DFT results

RaPoI (Immm) was studied in r2SCAN+rVV10, where its mean electron effective mass equals 0.27 m_e.
BaHgO2 (P6_322) was studied in r2SCAN meta-GGA, where its mean electron effective mass equals 0.59 m_e.
Within r2SCAN+U, NaCrSnF6 (P-31c) is found to have a mean electron effective mass of 2.40 m_e.
Within r2SCAN meta-GGA, AgCuSO4 (I-4) is found to have a mean electron effective mass of 0.56 m_e.
Within r2SCAN+rVV10, hydridosilsesquioxane (R-3) is found to have a mean electron effective mass of 1.40 m_e.
potassium tetrahydridoborate (R-3m) was studied in r2SCAN meta-GGA, where its mean electron effective mass equals 0.63 m_e.
RbTlHfS3 (P2_1/m) was studied in r2SCAN+rVV10, where its mean electron effective mass equals 0.93 m_e.
Cs2HgTe (Fm-3m) was studied in r2SCAN+rVV10, where its mean electron effective mass equals 0.34 m_e.
Within r2SCAN+rVV10, N2TeS2 (C2/m) is found to have a mean electron effective mass of 0.25 m_e.
La2AcO4Br (P4/mmm) was studied in r2SCAN meta-GGA, where its mean electron effective mass equals 0.56 m_e.
Within r2SCAN+rVV10, Ba2PmPaAs4 (P2/m) is found to have a mean electron effective mass of 0.36 m_e.
SbOF3 (Cmcm) was studied in r2SCAN+rVV10, where its mean electron effective mass equals 0.54 m_e.
pyrochlore scandium pyrosilicate was studied in r2SCAN meta-GGA, where its mean electron effective mass equals 4.50 m_e.
lithium nickel phosphate (Cmcm) was studied in r2SCAN+U, where its mean electron effective mass equals 4.00 m_e.
ordered In0.125Al0.875N (Cm) was studied in r2SCAN meta-GGA, where its mean electron effective mass equals 0.30 m_e.
Within r2SCAN meta-GGA, rhombohedral aluminum trifluoride is found to have a mean electron effective mass of 0.55 m_e.
Within r2SCAN meta-GGA, HoTm2YN4 (P2/m) is found to have a mean electron effective mass of 0.20 m_e.
RbSb2Cl7 (P-1) was studied in r2SCAN+rVV10, where its mean electron effective mass equals 1.40 m_e.
LiMgGaF6 (P4_2nm) was studied in r2SCAN meta-GGA, where its mean electron effective mass equals 0.63 m_e.
BZT (barium zinc tantalum oxide) was studied in r2SCAN meta-GGA, where its mean electron effective mass equals 1.00 m_e.
Within r2SCAN meta-GGA, CaLuF5 (C2/c) is found to have a mean electron effective mass of 0.75 m_e.
ordered ZnTe0.25Se0.75 (P-43m) was studied in r2SCAN+rVV10, where its mean electron effective mass equals 0.14 m_e.
Within r2SCAN meta-GGA, LiCeOSe (P4/nmm) is found to have a mean electron effective mass of 4.30 m_e.
Within r2SCAN meta-GGA, Mg4ZrN4 (P-1) is found to have a mean electron effective mass of 0.39 m_e.